DFT results

tetragonal IrMnRh₂ (I4/mmm, #139) by DFT-r2SCAN -> CIELAB lightness L* 86, a* value 1, b* coordinate in CIELAB colour space 0.00, metric chroma C*ab 1
cubic FeH₃ (Pm-3m, #221) by DFT-r2SCAN -> CIELAB lightness L* 71, a* value 7, b* coordinate in CIELAB colour space 5, metric chroma C*ab 9
monoclinic Cu₂Te₃Zr (C2/m, #12) by r²SCAN+rVV10 -> CIELAB lightness L* 70, a* value 0.00, b* coordinate in CIELAB colour space 2, metric chroma C*ab 2
monoclinic AsSe₄Ti (C2/m, #12) by r²SCAN+rVV10 -> CIELAB lightness L* 67, a* value 4, b* coordinate in CIELAB colour space 4, metric chroma C*ab 6
cubic Nb₁₁W₅ (Pm-3m, #221) by DFT-r2SCAN -> CIELAB lightness L* 79, a* value 0.00, b* coordinate in CIELAB colour space 1, metric chroma C*ab 1
tetragonal CuMg₅Zn (P4/mmm, #123) by DFT-r2SCAN -> CIELAB lightness L* 91, a* value -1, b* coordinate in CIELAB colour space -2, metric chroma C*ab 3
tetragonal AuCo₃Sc₄ (P4/mmm, #123) by DFT-r2SCAN -> CIELAB lightness L* 71, a* value 1, b* coordinate in CIELAB colour space -5, metric chroma C*ab 6
tetragonal NiRh₂Ta (P4/mmm, #123) by DFT-r2SCAN -> CIELAB lightness L* 83, a* value -2, b* coordinate in CIELAB colour space 0.00, metric chroma C*ab 2
TiIrSe4 (C2/m) by r²SCAN+rVV10 -> CIELAB lightness L* 68, a* value 5, b* coordinate in CIELAB colour space 0.00, metric chroma C*ab 5
rhombohedral Cu₃Ir (R-3m, #166) by DFT-r2SCAN -> CIELAB lightness L* 85, a* value 0.00, b* coordinate in CIELAB colour space 5, metric chroma C*ab 5
rhombohedral Au₂Ga₂Mg₂Y (R-3m, #166) by DFT-r2SCAN -> CIELAB lightness L* 70, a* value 0.00, b* coordinate in CIELAB colour space -1, metric chroma C*ab 2
trigonal NiP₈Ta (P-31c, #163) by DFT-r2SCAN -> CIELAB lightness L* 76, a* value 0.00, b* coordinate in CIELAB colour space 3, metric chroma C*ab 3
tetragonal AgRh₃Sc₄ (P4/mmm, #123) by DFT-r2SCAN -> CIELAB lightness L* 72, a* value 8, b* coordinate in CIELAB colour space 17, metric chroma C*ab 19
tetragonal CuGa₃Sm (I4mm, #107) by DFT-r2SCAN -> CIELAB lightness L* 82, a* value -1, b* coordinate in CIELAB colour space 2, metric chroma C*ab 3
Hf2ZrC3 (Pnma) by DFT-r2SCAN -> CIELAB lightness L* 72, a* value 1, b* coordinate in CIELAB colour space 4, metric chroma C*ab 4
orthorhombic CaPtRh (Imma, #74) by DFT-r2SCAN -> CIELAB lightness L* 84, a* value 2, b* coordinate in CIELAB colour space 4, metric chroma C*ab 4
orthorhombic BLaN (Cmcm, #63) by DFT-r2SCAN -> CIELAB lightness L* 63, a* value 3, b* coordinate in CIELAB colour space 8, metric chroma C*ab 9
tetragonal HfNi₉Zr₂ (P4/mmm, #123) by DFT-r2SCAN -> CIELAB lightness L* 84, a* value -3, b* coordinate in CIELAB colour space 4, metric chroma C*ab 5
cubic Ir₂U (Fd-3m, #227) by DFT-r2SCAN -> CIELAB lightness L* 83, a* value 0.00, b* coordinate in CIELAB colour space 3, metric chroma C*ab 3
orthorhombic Pd₃Sc₂Zr (Cmmm, #65) by DFT-r2SCAN -> CIELAB lightness L* 73, a* value 11, b* coordinate in CIELAB colour space 30, metric chroma C*ab 31
hexagonal Al₆Ga₂Ir (P-62m, #189) by DFT-r2SCAN -> CIELAB lightness L* 85, a* value 0.00, b* coordinate in CIELAB colour space -1, metric chroma C*ab 1
orthorhombic Al₂GaPt₈ (Immm, #71) by DFT-r2SCAN -> CIELAB lightness L* 82, a* value -1, b* coordinate in CIELAB colour space 3, metric chroma C*ab 3
hexagonal NiSi₃Y₂ (P6/mmm, #191) by DFT-r2SCAN -> CIELAB lightness L* 75, a* value 1, b* coordinate in CIELAB colour space 6, metric chroma C*ab 7
AuGe2SiP4 (Fmm2) by DFT-r2SCAN -> CIELAB lightness L* 70, a* value 1, b* coordinate in CIELAB colour space -4, metric chroma C*ab 4